Computed values

* Au<sub>2</sub>AgIn<sub>2</sub>(100) surface (Pmmn, No. 59), 9.2 Å thick film: HSE06 work function 4.50 eV
* La<sub>2</sub>Ni<sub>3</sub>Ge(11-20) surface (P-6m2, No. 187), 4.1 Å thick film: r2SCAN+rVV10 work function 3.67 eV
* LaCuIn (P-62m), (10-10) surface, 12.9 Å film: r2SCAN work function 2.77 eV
* Ag3Cu (P-6m2), (11-20) surface, 4.2 Å film: HSE06 (remark: doubtful) work function 4.20 eV